(101) surface of α-cristobalite SiO$_2$ with 4.9 Q³ silanols per nm², reaction O-AlMe(OiPr)* + N2O → O-Al(OMe)(OiPr)* + N2 (oxidant's insertion; following O-H* + AlMe2(OiPr) → O-AlMe(OiPr)* + CH4; the grafted Al is bonded to one O and one OH of the surface), computational cell spanning 1.63 nm^2 by HSE06-D3(BJ)//r²SCAN+rVV10 -> vacuum-referenced LUMO level of the slab after the step and desorption of any gaseous product -1.33 eV
otherwise H-terminated Si(001)-(2×1), reaction F* + H* → HF(g) (recombinative desorption) at facing atoms of two dimer rows (Si-F and Si-H), computational cell spanning 2.36 nm^2 by r²SCAN+rVV10 (remark: its k-points omit Γ, so the gap may be too wide) -> vacuum-referenced LUMO level of the slab after the step and desorption of any gaseous product -3.90 eV
otherwise H-terminated Si(001)-(2×1), reaction Ga(CH3)2* + H* → GaCH3* + CH4(g) (elimination from an adsorbed fragment; the group's CH3 leaves with the other site's H) at neighbouring atoms of two dimers in one row (Ge-Ga(CH3)2 and Ge-H), computational cell spanning 2.36 nm^2 by HSE06-D3(BJ)//r²SCAN+rVV10 (remark: its k-points omit Γ, so the gap may be too wide) -> vacuum-referenced LUMO level of the slab after the step and desorption of any gaseous product -3.06 eV
monoclinic ZrO$_2$($\bar{1}$11) bearing 4.5 bridging OH per nm² (hydroxylated), reaction O-H* + AlEt3 → O-AlEt2* + C2H6 (first ligand exchange), computational cell spanning 1.33 nm^2 by HSE06-D3(BJ)//r²SCAN+rVV10 -> vacuum-referenced LUMO level of the slab after the step and desorption of any gaseous product -1.98 eV
β-Si3N4(0001) with 6.0 NH2 and 6.0 NH per nm², reaction N-Ta(NtBu)(NEt2)2* + NH3 + NH3 → N-Ta(NtBu)(NH2)(NEt2)* + HNEt2 + NH3 (co-reactant's ligand exchange; following N-H* + Ta(NtBu)(NEt2)3 → N-Ta(NtBu)(NEt2)2* + HNEt2; the grafted Ta is bonded to one NH of the surface), 1.50 nm² cell by HSE06-D3(BJ)//r²SCAN+rVV10 -> vacuum-referenced LUMO level of the slab after the step and desorption of any gaseous product -0.96 eV
H-covered AlN(000$\bar{1}$), reaction CH3(g) + H* → CH4(g) (abstraction by a radical) at a surface N atom, H atop 3 of 4 outermost atoms, 1.00 nm² lateral cell by HSE06-D3(BJ)//r²SCAN+rVV10 (remark: its k-points omit Γ, so the gap may be too wide) -> vacuum-referenced LUMO level of the slab after the step and desorption of any gaseous product -3.44 eV